Computed values

At the DFT-r2SCAN level, Hf₁₅SiO₃₂ in P1 shows a volume of 11.2 Å³/atom. According to DFT-r2SCAN, IrSb₂ in Pnnm has a colour CIELAB (L*) of 70, a colour CIELAB (a*) of 2, a colour CIELAB (b*) of -5 and a colour CIELAB (C*) of 6. At the DFT-r2SCAN level, YGa₂Sn in P4/mmm shows a plasma frequency of 7.05 eV, a rms Fermi velocity of 9.49 ×10⁵ m/s, a resistivity times mean free path of 10.4 ×10⁻¹⁶ Ω m², a lowest plasma frequency of 6.70 eV, a highest plasma frequency of 7.22 eV and a resistivity times mean free path along best axis of 10.0 ×10⁻¹⁶ Ω m². At the DFT-HSE06 level, FeWO4Cl in P4/nmm shows a calculated least direct gap of 3.65 eV and a calculated band gap with spin-orbit coupling of 3.58 eV. According to DFT-r2SCAN, Hf₄CoNi₃ in Pmm2 has a log moment slope with log volume of 4.25 and a hydrostatic bulk modulus of 158 GPa. According to r²SCAN+rVV10, BiInS₂ in P2₁/m has an elastic constant (C44) of 20.6 GPa, an elastic constant (C55) of 17.4 GPa, an elastic constant (C66) of 21.2 GPa, an elastic constant (C15) of -10.1 GPa, an elastic constant (C25) of 3.0 GPa and an elastic constant (C35) of -7.5 GPa. At the r²SCAN+rVV10 level, Pt(NH3)2Cl2 in P-1 shows a bulk modulus of 20 GPa. At the GW (G₀W₀@r²SCAN) level, SrCa(O2)2 in C2/m shows a calculated band gap of 5.64 eV. According to r²SCAN+rVV10, RbNiUSe₃ in Cmcm has a states at the Fermi level per eV per atom of its element (Ni 3d) of 0.59, a states at the Fermi level per eV per atom of its element (U 6d) of 0.10, a states at the Fermi level per eV per atom of its element (U 5f) of 1.03 and a states at the Fermi level per eV per atom of its element (Se 4p) of 0.075. According to DFT-r2SCAN, Pd₄Pt₂Ag in R3̄m has an electrons per atom (filled shells, Pd 4d) of 9.3, a band centre from the Fermi level (filled shells, Pd 4d) of -2.51 eV, an electrons per atom (filled shells, Pt 5d) of 8.9, a band centre from the Fermi level (filled shells, Pt 5d) of -3.16 eV, an electrons per atom (filled shells, Ag 4d) of 9.8 and a band centre from the Fermi level (filled shells, Ag 4d) of -4.45 eV. According to DFT-r2SCAN, Hf₄O in Cmce has a colour CIELAB (L*) of 78, a colour CIELAB (a*) of 0.00, a colour CIELAB (b*) of -2 and a colour CIELAB (C*) of 2. At the DFT-r2SCAN level, Mg₂Rh₂In in Immm shows a resistivity times mean free path along worst axis of 21.9 ×10⁻¹⁶ Ω m². According to DFT-r2SCAN, Ca₃PdGa₃Ge₂ in P6̄2m has an elastic constant (C11) of 113 GPa, an elastic constant (C12) of 38.3 GPa, an elastic constant (C13) of 40.9 GPa, an elastic constant (C33) of 139 GPa and an elastic constant (C44) of 59.9 GPa. According to DFT-r2SCAN, Mg₃AuAl₃Si₂ in P6̄2m has a unscreened plasma energy of free electrons of 3.64 eV, a least unscreened plasma energy over polarisations of 3.49 eV, a lowest plasmon of 15.73 eV, a sunlight absorbed by an opaque piece of 43 %, a daylight through a 10 nm film of 12 % and a width of hyperbolic range of 0.00 eV. According to DFT-r2SCAN, Ca2MgMoO6 in C2/m has an electron density of states mass of 2.4 m_e, an effective density of conduction states at 300 K of 9.3e+19 per cm³, a distance to the next conduction band of 0.19 eV, a hole mass of 2.2 m_e, a hole density of states mass of 3.3 m_e and an effective density of valence states at 300 K of 1.5e+20 per cm³. According to DFT-r2SCAN, Y₂RhIr in P4/mmm has a log moment slope with log volume of 4.07 and a hydrostatic bulk modulus of 127 GPa.